First-principles data

1. orthorhombic strontium zirconium trioxide [#62]: r²SCAN+rVV10 net spin moment 0.0 Bohr magnetons per atom
2. Bi12GaO20 [I23]: r²SCAN+rVV10 net spin moment 0.0 Bohr magnetons per atom
3. Ca2TmGaSe5 [#36]: r²SCAN+rVV10 (remark: 4f moments left out) net spin moment 0.0 Bohr magnetons per atom
4. NiRhBe2 [Fm-3m]: r2SCAN meta-GGA net spin moment 0.0 Bohr magnetons per atom
5. BaZnPF [#129]: HSE06+D3 net spin moment 0.0 Bohr magnetons per atom
6. Zr4AlSi [#97]: r2SCAN meta-GGA net spin moment 0.0 Bohr magnetons per atom
7. Ba4TiSb4 [P-43n]: r²SCAN+rVV10 net spin moment 0.0 Bohr magnetons per atom
8. Y3C [#71]: r2SCAN meta-GGA net spin moment 0.0 Bohr magnetons per atom
9. KZn(CO3)F [#188]: r²SCAN+rVV10 net spin moment 0.0 Bohr magnetons per atom
10. MnCo5Al6 [#123]: r2SCAN meta-GGA net spin moment 0.2 Bohr magnetons per atom
11. Pt3Bi4Te2 [#12]: r²SCAN+D4 net spin moment 0.0 Bohr magnetons per atom
12. Y2IrGe [#38]: r2SCAN meta-GGA net spin moment 0.0 Bohr magnetons per atom
13. EuZnIn2Sn [#107]: r²SCAN+rVV10 (remark: the magnetic order is undecided) net spin moment 1.4 Bohr magnetons per atom
14. cubic lead hafnium oxide [#221]: r2SCAN meta-GGA net spin moment 0.0 Bohr magnetons per atom
15. NdAuIn [#189]: r2SCAN meta-GGA (remark: 4f moments left out) net spin moment 0.0 Bohr magnetons per atom
16. FeCo2Sn3 [#65]: r2SCAN meta-GGA net spin moment 0.0 Bohr magnetons per atom